A gold interstitial (Au_i) in wurtzite GaN (space group P6_3mc) (charge +2, spin 1/2, about Cs symmetry, nucleus: Ga with 4 N at 1.89 to 1.93 Å, 1.89 Å from the atom with the most spin, mean of 2 alike) was studied in DFT-HSE06, where its C_Q(⁶⁹Ga) equals 21.6 MHz, its η equals 0.18, its atomic spin population (Voronoi partitioning) equals -0.004 electrons, its l = 0 projected spin population in the atom's PAW sphere equals -0.004 electrons, its site-projected net spin of p character (PAW sphere) equals -0.011 electrons and its atomic d spin population ρ_d (PAW sphere) equals 0.007 electrons.
Within PBEsol on HSE06 geometries, Li on Ga's site next to S on O's site in β-Ga2O3 (space group C2/m) (charge -1, spin 1/2, on the Ga site with 4 O at a mean 1.84 Å and the O site with 3 Ga at a mean 1.91 Å, about Cs symmetry, nucleus: Ga with 4 O at 1.83 to 1.87 Å, 3.29 Å from the atom with the most spin, mean of 2 alike) (remark: this charge is never the stable one) is found to have a C_Q(⁶⁹Ga) of 17.2 MHz and an atomic spin population (Voronoi partitioning) of 0.002 electrons.